DFT results

Q: What does DFT-PBEsol give for the Cr_Ru defect in hcp ruthenium (remark: this method missed its lab check)?
A: The lowest principal value of the elastic dipole (positive if it expands the crystal) is -4.0 eV, the middle principal value of the elastic dipole (positive if it expands the crystal) is -3.9 eV and the highest principal value of the elastic dipole (positive if it expands the crystal) is -3.9 eV.

Task: estimate the DFT-r2SCAN result for Al on Hf's site next to a vacancy of O in monoclinic HfO2 [P21/c] (in its lowest form at each charge) (remark: the supercell may bias an open shell's anisotropy; not checked against measurements).
Answer: lowest principal value of the elastic dipole (positive if it expands the crystal) (charge 0) -10.8 eV, middle principal value of the elastic dipole (positive if it expands the crystal) (charge 0) -5.0 eV and highest principal value of the elastic dipole (positive if it expands the crystal) (charge 0) 0.1 eV

Q: What does DFT-PBEsol give for interstitial Cr in wurtzite AlN [P63mc] (in the lowest form on its migration path) (remark: a rival form or path lies close; the supercell may bias an open shell's anisotropy; not checked against measurements)?
A: The lowest principal value of the elastic dipole (positive if it expands the crystal) (charge +3, Fermi level at the valence band top) is 5.4 eV, the middle principal value of the elastic dipole (positive if it expands the crystal) (charge +3, Fermi level at the valence band top) is 6.3 eV and the highest principal value of the elastic dipole (positive if it expands the crystal) (charge +3, Fermi level at the valence band top) is 24.2 eV.

Q: What does DFT-HSE06 give for the Hg_Si defect in 4H-silicon carbide (ground-state configuration in each charge state) (remark: not checked against measurements)?
A: The lowest principal value of the elastic dipole (positive if it expands the crystal) (charge -1, Fermi level at the valence band top) is 10.2 eV, the middle principal value of the elastic dipole (positive if it expands the crystal) (charge -1, Fermi level at the valence band top) is 17.2 eV and the highest principal value of the elastic dipole (positive if it expands the crystal) (charge -1, Fermi level at the valence band top) is 22.1 eV.